r²SCAN+rVV10 run on RbPrS2 (rubidium praseodymium sulfide) (space group R-3m, no. 166), at T = 300 K finished: 3rd-order/2nd-order force ratio in percent for thermal displacements with classical statistics = 21, 100 × τ_4ph⁻¹/τ_total⁻¹ for heat-carrying modes = 10, off-diagonal contribution to lattice thermal conductivity in percent = 2